Calculated properties

When the Si(NH₂)₂(OH)-NHSiH₃ cluster model of silicon nitride at the fourth transition state of its aqueous Si-N bond cleavage by H₃PO₄ (2 further explicit waters, etchant at 1 mol/L, associative path; at this point: Si-N breaks) is calculated with ωB97M-V/SMD//B3LYP-D4, the IAO-derived charge of the silicon center is 1.83 e and the q_IAO(leaving N) is -1.03 e.

When the third transition state in the aqueous cleavage of the Si-Si bond of SiH(OSiH3)2-SiH3 (a cluster model of silicon's native oxide) by NH2O⁻ (3 further explicit waters, etchant at 1 mol/L, associative path; at this point: H transfer) is calculated with ωB97M-V/SMD//B3LYP-D4, the IAO-derived charge of the silicon center is 1.68 e and the q_IAO(leaving Si) is 0.05 e.